First-principles data

crystal & space group & system & method & fraction of the scattering of heat-carrying phonons arising from four-phonon (4ph) processes at 300 K in a Boltzmann transport calculation with a machine learning interatomic potential (MLIP) [%] & phonon mean free path at which the normalized cumulative κ_L reaches 0.5 (BTE with an MLFF, T = 300 K) [nm] & a-axis lattice thermal conductivity at 300 K (BTE, machine-learned potential) [W m⁻¹ K⁻¹] & κ_lat along the b axis at 300 K from the phonon Boltzmann equation with a machine-learned potential [W m⁻¹ K⁻¹] & c-axis lattice thermal conductivity at 300 K from the Boltzmann transport equation with a machine-learned potential [W m⁻¹ K⁻¹] \\
\hline
orthorhombic HgPbAs6P8 & Pnma & temperature: 300 & Boltzmann equation in PET-MAD, on a structure that the potential relaxed and DFT didn't & 9 & 8.6 & 0.32 & 2.40 & 0.28 \\